First-principles data

the gas-phase ligand exchange InHCl2 + SiH4 → InH2Cl + SiH3Cl by r2SCAN-D4//ωB97X-D3(BJ) (remark: not checked against measurements) -> enthalpy barrier at 298 K with respect to the free reactants on the singlet potential energy surface 67.8 kJ mol⁻¹
gas-phase HF activation by RhCl(PF3) through oxidative addition to yield RhHClF(PF3) by PW6B95-D3(BJ)//ωB97X-D3(BJ) (remark: the same calculation in ωB97M-V missed its lab check on activation energies) -> enthalpy barrier at 298 K with respect to the free reactants on the singlet potential energy surface 27.6 kJ mol⁻¹
gas-phase reaction Ru(dmbd)(CO)2 + Si(CH3)(OSiH3)3 → Ru(Si(OSiH3)3)(dmbd)(CH3)(CO)2, second reactant: a molecular model of a methyl; surface modeled: a low-k organosilicate; dmbd: 2,3-dimethylbutadiene by PBE0-D3(BJ)//ωB97X-D3(BJ) (remark: not checked against measurements; part of the path wasn't followed, so the barrier may be higher) -> enthalpy barrier at 298 K with respect to the free reactants on the singlet potential energy surface 30.8 kJ mol⁻¹
the gas-phase protolysis TaI5 + HBr → TaBrI4 + HI by PW6B95-D3(BJ)//ωB97X-D3(BJ) (remark: the same calculation in ωB97M-V missed its lab check on activation energies) -> enthalpy barrier at 298 K with respect to the free reactants on the singlet potential energy surface 2.1 kJ mol⁻¹
gas-phase protonolysis Ir(acac)(cod) + HCOOH → Ir(HCOO)(cod) + Hacac, Hacac: acetylacetone (enol), acac: acetylacetonate, cod: 1,5-cyclooctadiene by ωB97M-V//ωB97X-D3(BJ) (remark: this method missed its lab check on activation energies; the saddle lies below the separated products) -> enthalpy barrier at 298 K with respect to the free reactants on the singlet potential energy surface -5.0 kJ mol⁻¹
vapor-phase silylation Co(acac)2 + SiHCl3 → Co(SiCl3)(acac) + Hacac, Hacac: acetylacetone (enol), acac: acetylacetonate by PBE0-D3(BJ)//ωB97X-D3(BJ) (remark: not checked against measurements; the saddle lies below the separated products) -> activation enthalpy ΔH‡ at 298 K (quartet pathway, relative to isolated reactants) 116.1 kJ mol⁻¹
the gas-phase protolysis SiH(CH3)2(OCH3) + CH3OH → SiH(CH3)(OCH3)2 + CH4 by ωB97M-V//ωB97X-D3(BJ) (remark: this method missed its lab check on activation energies) -> enthalpy barrier at 298 K with respect to the free reactants on the singlet potential energy surface 149.9 kJ mol⁻¹
gas-phase abstraction Rh(MeCp)(chd) + NH2 → Rh(cyclo[CH2CHCHCHCHCH])(MeCp) + NH3, chd: 1,3-cyclohexadiene by r2SCAN-D4//ωB97X-D3(BJ) (remark: the same calculation in ωB97M-V missed its lab check on activation energies) -> enthalpic barrier at 298 K from infinitely separated reactants along the doublet reaction path -10.0 kJ mol⁻¹
gas-phase reaction Ti(OH)3Cl + H2O → Ti(OH)4 + HCl by PW6B95-D3(BJ)//ωB97X-D3(BJ) (remark: the same calculation in ωB97M-V missed its lab check on activation energies; the saddle lies below the separated products) -> enthalpy barrier at 298 K with respect to the free reactants on the singlet potential energy surface 22.4 kJ mol⁻¹
gas-phase silylation MgCp2 + SiH4 → Mg(SiH3)Cp + CpH by PW6B95-D3(BJ)//ωB97X-D3(BJ) (remark: not checked against measurements) -> enthalpy barrier at 298 K with respect to the free reactants on the singlet potential energy surface 148.0 kJ mol⁻¹
gas-phase CH4 activation by Co(CH2CHCH2)(CO)2 through oxidative addition to yield CoH(CH2CHCH2)(CH3)(CO)2 by PBE0-D3(BJ)//ωB97X-D3(BJ) (remark: the same calculation in ωB97M-V missed its lab check on activation energies) -> enthalpy barrier at 298 K with respect to the free reactants on the singlet potential energy surface 124.4 kJ mol⁻¹
gas-phase abstraction Rh(acac)(cod) + CH3 → Rh(CH3C(O)CHC(CH2)O)(cod) + CH4, acac: acetylacetonate, cod: 1,5-cyclooctadiene by ωB97M-V//ωB97X-D3(BJ) (remark: this method missed its lab check on activation energies) -> enthalpic barrier at 298 K from infinitely separated reactants along the doublet reaction path 40.6 kJ mol⁻¹
gas-phase reaction Hf(CH3)2Cp2 + Si(NH2)4 → Hf(CH3)2(NH2)Cp + Si(NH2)3(cyclo[CHCHCHCHCH]), second reactant: a molecular model of an amino group; surface modeled: silicon nitride by PW6B95-D3(BJ)//ωB97X-D3(BJ) (remark: not checked against measurements; the saddle lies below the separated products; another of the model's groups binds in the highest saddle, which may lie too low; a lower saddle may exist) -> enthalpy barrier at 298 K with respect to the free reactants on the singlet potential energy surface 130.6 kJ mol⁻¹
the gas-phase abstraction Cu(P(CH3)3)(acac) + O → Cu(P(CH2)(CH3)2)(acac) + OH, acac: acetylacetonate by ωB97M-V//ωB97X-D3(BJ) (remark: this method missed its lab check on activation energies; the saddle lies below the separated products) -> ΔH‡ (298 K, triplet path, vs. separated reactants) -107.6 kJ mol⁻¹
gas-phase ligand-exchange reaction TaBr5 + SiH(CH3)3 → TaHBr4 + SiBr(CH3)3 by PW6B95-D3(BJ)//ωB97X-D3(BJ) (remark: not checked against measurements) -> enthalpy barrier at 298 K with respect to the free reactants on the singlet potential energy surface 36.3 kJ mol⁻¹
gas-phase protolysis Pt(CH3)2Cp(OH) + H2O → Pt(CH3)Cp(OH)2 + CH4 by ωB97M-V//ωB97X-D3(BJ) (remark: this method missed its lab check on activation energies; part of the path wasn't followed, so the barrier may be higher) -> enthalpy barrier at 298 K with respect to the free reactants on the singlet potential energy surface 171.9 kJ mol⁻¹
gas-phase reaction MoF5 + HCOOH → Mo(HCOO)F4 + HF by CCSD(T)//ωB97X-D3(BJ) (remark: the same calculation in ωB97M-V missed its lab check on activation energies; a lower saddle may exist; its basis overbinds saddles with such heavy atoms, so the barrier is probably too low) -> enthalpic barrier at 298 K from infinitely separated reactants along the doublet reaction path -22.0 kJ mol⁻¹
gas-phase reaction Al(CH3)3 + CH3CH2OH → Al(CH3CH2O)(CH3)2 + CH4 by ωB97M-V//ωB97X-D3(BJ) (remark: this method missed its lab check on activation energies) -> enthalpy barrier at 298 K with respect to the free reactants on the singlet potential energy surface -23.2 kJ mol⁻¹
the gas-phase abstraction CoH(PF3)4 + H → Co(PF3)4 + H2 by PBE0-D3(BJ)//ωB97X-D3(BJ) (remark: the same calculation in ωB97M-V missed its lab check on activation energies; part of the path wasn't followed, so the barrier may be higher) -> enthalpic barrier at 298 K from infinitely separated reactants along the doublet reaction path -70.1 kJ mol⁻¹
gas-phase ligand-exchange reaction TiHCl3 + SiH4 → TiH2Cl2 + SiH3Cl by PBE0-D3(BJ)//ωB97X-D3(BJ) (remark: not checked against measurements; the saddle lies below the separated products) -> enthalpy barrier at 298 K with respect to the free reactants on the singlet potential energy surface 81.1 kJ mol⁻¹
the gas-phase abstraction Ru(CH2CHCHCH2)(PhEt) + O → Ru(cyclo[C(CHCH3)CHCHCHCHCH])(CH2CHCHCH2) + OH, PhEt: ethylbenzene by ωB97M-V//ωB97X-D3(BJ) (ωB97X-V for some structures) (remark: this method missed its lab check on activation energies; the saddle lies below the separated products) -> ΔH‡ (298 K, triplet path, vs. separated reactants) -107.7 kJ mol⁻¹
gas-phase ligand-exchange reaction GeH4 + SiCl4 → GeH3Cl + SiHCl3 by ωB97M-V//ωB97X-D3(BJ) (remark: not checked against measurements) -> enthalpy barrier at 298 K with respect to the free reactants on the singlet potential energy surface 202.0 kJ mol⁻¹
the gas-phase oxidative addition Ir(EtCp)(CO) + CH4 → IrH(EtCp)(CH3)(CO) by r2SCAN-D4//ωB97X-D3(BJ) (remark: the same calculation in ωB97M-V missed its lab check on activation energies; strong spin-orbit coupling is left out) -> ΔH‡ (298 K, triplet path, vs. separated reactants) 126.3 kJ mol⁻¹
gas-phase reaction SiCl4 + CH3CH2OH → SiCl3OCH2CH3 + HCl by PBE0-D3(BJ)//ωB97X-D3(BJ) (remark: the same calculation in ωB97M-V missed its lab check on activation energies; part of the path wasn't followed, so the barrier may be higher) -> enthalpy barrier at 298 K with respect to the free reactants on the singlet potential energy surface 54.3 kJ mol⁻¹